{"compound": "Pt2Ga2Ge", "space_group": "P-3m1", "method": "G0W0@r2SCAN", "hot-electron lifetime at 2 eV (G0W0) [fs]": 8.8, "single-shot GW inelastic MFP of excited electrons at 2 eV [nm]": 9.8, "single-shot GW inelastic MFP of excited electrons at 5 eV [nm]": 2.5, "τh at 2 eV (G₀W₀) [fs]": 15.2, "hole IMFP at 2 eV (G0W0) [nm]": 8.9}
{"compound": "MgZn3", "space_group": "Pm-3m", "method": "G0W0@r2SCAN", "hot-electron lifetime at 2 eV (G0W0) [fs]": 11.5, "single-shot GW inelastic MFP of excited electrons at 2 eV [nm]": 16.3, "single-shot GW inelastic MFP of excited electrons at 5 eV [nm]": 4.4, "τh at 2 eV (G₀W₀) [fs]": 9.6, "hole IMFP at 2 eV (G0W0) [nm]": 12.9}
{"compound": "Pd2Si", "space_group": "Pnma", "system": "start: r²SCAN", "method": "G0W0@r2SCAN", "hot-electron lifetime at 2 eV (G0W0) [fs]": 14.2, "single-shot GW inelastic MFP of excited electrons at 2 eV [nm]": 7.8, "τh at 2 eV (G₀W₀) [fs]": 17.2, "hole IMFP at 2 eV (G0W0) [nm]": 2.8, "single-shot GW inelastic MFP of excited electrons at 5 eV [nm]": 2.2}
{"compound": "Cu4CdSn", "space_group": "P6_3mc", "method": "G0W0@r2SCAN", "hot-electron lifetime at 2 eV (G0W0) [fs]": 17.7, "single-shot GW inelastic MFP of excited electrons at 2 eV [nm]": 14.9, "single-shot GW inelastic MFP of excited electrons at 5 eV [nm]": 3.5, "τh at 2 eV (G₀W₀) [fs]": 23.2, "hole IMFP at 2 eV (G0W0) [nm]": 3.9}
{"compound": "SnSb4As3", "space_group": "Pm", "method": "G0W0@r2SCAN", "hot-electron lifetime at 2 eV (G0W0) [fs]": 15.4, "single-shot GW inelastic MFP of excited electrons at 2 eV [nm]": 10.6, "single-shot GW inelastic MFP of excited electrons at 5 eV [nm]": 1.9, "τh at 2 eV (G₀W₀) [fs]": 9.5, "hole IMFP at 2 eV (G0W0) [nm]": 5.5}
{"compound": "Sc3HfN4", "space_group": "Pm-3m", "method": "G0W0@r2SCAN", "hot-electron lifetime at 2 eV (G0W0) [fs]": 7.0, "single-shot GW inelastic MFP of excited electrons at 2 eV [nm]": 5.8, "single-shot GW inelastic MFP of excited electrons at 5 eV [nm]": 1.1}
{"compound": "C15 ZrV2", "space_group": "Fd-3m", "system": "start: r²SCAN", "method": "G0W0@r2SCAN", "hot-electron lifetime at 2 eV (G0W0) [fs]": 6.0, "single-shot GW inelastic MFP of excited electrons at 2 eV [nm]": 1.2, "τh at 2 eV (G₀W₀) [fs]": 1.9, "hole IMFP at 2 eV (G0W0) [nm]": 0.5, "single-shot GW inelastic MFP of excited electrons at 5 eV [nm]": 0.4}
{"compound": "InGa3", "space_group": "Cmcm", "system": "start: r²SCAN", "method": "G0W0@r2SCAN", "hot-electron lifetime at 2 eV (G0W0) [fs]": 11.6, "single-shot GW inelastic MFP of excited electrons at 2 eV [nm]": 13.7, "τh at 2 eV (G₀W₀) [fs]": 10.4, "hole IMFP at 2 eV (G0W0) [nm]": 11.0, "single-shot GW inelastic MFP of excited electrons at 5 eV [nm]": 2.5}
{"compound": "Mg5Cu12Al12", "space_group": "I-43m", "system": "start: r²SCAN", "method": "G0W0@r2SCAN", "hot-electron lifetime at 2 eV (G0W0) [fs]": 14.0, "single-shot GW inelastic MFP of excited electrons at 2 eV [nm]": 7.5, "τh at 2 eV (G₀W₀) [fs]": 11.9, "hole IMFP at 2 eV (G0W0) [nm]": 4.3, "single-shot GW inelastic MFP of excited electrons at 5 eV [nm]": 1.9}
{"compound": "Mg2InN", "space_group": "P6_3/mmc", "method": "G0W0@r2SCAN", "hot-electron lifetime at 2 eV (G0W0) [fs]": 6.2, "single-shot GW inelastic MFP of excited electrons at 2 eV [nm]": 8.4, "single-shot GW inelastic MFP of excited electrons at 5 eV [nm]": 1.8, "τh at 2 eV (G₀W₀) [fs]": 6.0, "hole IMFP at 2 eV (G0W0) [nm]": 2.6}